Simulation summary

We ran HSE06 on the calcium–copper complex (Ca(Hf)–Cu(i)) in monoclinic HfO2 (P21/c, no. 14) (charge 0, spin 1/2, about C1 symmetry, nucleus: Hf with 7 O at 2.00 to 2.27 Å, 3.74 Å from the atom with the most spin) and found that its local spin population from Voronoi analysis is 0.003 electrons and its Nd↑ − Nd↓ in the atom's PAW sphere is 0.002 electrons.